theta-Al2O3 [No. 12], Al vacancy, charge -1, spin 1, on the Al site with 4 O at a mean 1.77 Å, about C2h symmetry, nucleus: Al with 6 O at 1.85 to 2.02 Å, 1.89 Å from the atom with the most spin, mean of 4 alike; DD-PBE0 on HSE06 geometries (remark: the isotropic part lacks core polarization); isotropic ²⁷Al HFCC -12.4 MHz; ²⁷Al dipolar hyperfine coupling b (A∥ = a_iso + 2b) 0.62 MHz
AlN, N vacancy, charge -2, spin 1/2, about Cs symmetry, nucleus: Al with 3 N at 1.95 to 1.96 Å, 2.69 Å from the atom with the most spin, mean of 2 alike; DD-PBE0 on HSE06 geometries (remark: the isotropic part lacks core polarization); isotropic ²⁷Al HFCC 315 MHz; ²⁷Al dipolar hyperfine coupling b (A∥ = a_iso + 2b) 20.1 MHz